DFT results

We ran PET-OMat-S (machine-learned potential) on La2PN [P4/mmm] and found that its average volume per atom is 23.6 Å3/atom.